When a short-circuited capacitor of tetragonal P4mm PbZr0.5Ti0.5O3(001) with Rh-terminated RhAl(001) electrodes (16 cation planes thick, ending in (Zr,Ti)O2 below and PbO above, ordered alloy, CsCl-type RhAl strained to fit the film, abrupt single-domain model, polarized away from the top interface, planes counted from the interface that the polarization points away from) is calculated with r²SCAN+rVV10 (remark: not checked against measurements; the electrode is strained by up to 5.2%), the average cation Bader charge in cation layer 1 is 1.34 e, the average cation Bader charge in cation layer 2 is 2.45 e, the average cation Bader charge in cation layer 3 is 1.40 e, the average cation Bader charge in cation layer 4 is 2.47 e, the average cation Bader charge in cation layer 5 is 1.40 e and the average cation Bader charge in cation layer 6 is 2.47 e.
We ran r²SCAN+rVV10 on a ferroelectric o-phase (Pca21) ZrO2 (111) layer between two grounded Ru (0001) contacts (6 cation planes thick, hcp Ru strained to fit the film, abrupt single-domain model, polarization counted from cubic fluorite, with 1/2 O added for each outermost cation at its top interface, polarized toward the top interface, planes counted from the interface that the polarization points away from) (remark: not checked against measurements) and found that its average cation Bader charge in cation layer 1 is 2.58 e, its average cation Bader charge in cation layer 2 is 2.68 e, its average cation Bader charge in cation layer 3 is 2.68 e, its average cation Bader charge in cation layer 4 is 2.68 e, its average cation Bader charge in cation layer 5 is 2.68 e and its average cation Bader charge in cation layer 6 is 2.62 e.
We ran r²SCAN+rVV10 on an orthorhombic (Pca2_1) ZrO2(001) ferroelectric capacitor with O-terminated IrO2(100) electrodes at zero bias (8 cation planes thick, rutile IrO2 strained to fit the film, single domain, polarization counted from cubic fluorite, polarized from bottom to top, with one O moved from the film's outermost layer into the electrode at the bottom interface, one per 80 Å², neutral cell, planes counted from the interface that the polarization points away from) (remark: not checked against measurements; an electrode reconstructed; the film didn't stay uniform, so its phase and any polarization are only the starting ones) and found that its average cation Bader charge in cation layer 1 is 2.62 e, its average cation Bader charge in cation layer 2 is 2.68 e, its average cation Bader charge in cation layer 3 is 2.68 e, its average cation Bader charge in cation layer 4 is 2.68 e, its average cation Bader charge in cation layer 5 is 2.68 e and its average cation Bader charge in cation layer 6 is 2.68 e.
When a ferroelectric o-phase (Pca21) Hf0.5Zr0.5O2 (001) layer between two grounded W (110) contacts (film of 8 cation layers, cation-ordered alloy, lattice-matched bcc W, sharp interfaces and a single domain, cubic fluorite as the P = 0 reference, upward polarization, one extra O atom between bottom-counted cation planes 4 and 5, areal density (1/79) Å⁻², no net charge in the cell, plane numbering starting at the interface P points away from) is calculated with r²SCAN+rVV10 (remark: not checked against measurements), the average cation Bader charge in cation layer 1 is 2.45 e, the average cation Bader charge in cation layer 2 is 2.67 e, the average cation Bader charge in cation layer 3 is 2.67 e, the average cation Bader charge in cation layer 4 is 2.67 e, the average cation Bader charge in cation layer 5 is 2.67 e and the average cation Bader charge in cation layer 6 is 2.67 e.